DFT results

Compound & Case & Functional & Remark & log10 of the unblocked reaction probability per gas-surface encounter at 300 °C (no blocking by the layer) \\
\hline
HCHO* → CH2* + O* on Ru(0001) with 1.3 2,4-dimethylpentadienyl ligands per nm² preadsorbed & 1.59 nm² cell, dmpd: 2,4-dimethylpentadienyl & harmonic transition-state theory on rev-vdW-DF2 & this method missed its lab check on clean surfaces' barriers; any barrier to entering the layer is left out & -0.6 \\
the reaction MoHCp(CO)3* → MoH(cyclo[CCHCHCHCH])(CO)3* + H* on Mo(110) precovered with 9.1 CO per nm² & 1.75 nm² cell & harmonic transition-state theory on optB88-vdW//rev-vdW-DF2 & the same calculation in rev-vdW-DF2 missed its lab check on clean surfaces' barriers; the barrier may be too high, as the path starts above the reactants' lowest state; a lower path, on which other bonds change too, may exist; any barrier to entering the layer is left out; may be too fast, as any rise to the separated fragments isn't counted & 0.0 \\
CH3CH2I(ads) → CH3CHI(ads) + H(ads) on Me-amd-precovered (2.5 nm⁻²) Ir(111) & 1.61 nm² cell, Me-amd: N,N'-dimethylacetamidinate & harmonic transition-state theory on rev-vdW-DF2 & this method missed its lab check on clean surfaces' barriers; any barrier to entering the layer is left out & -6.5 \\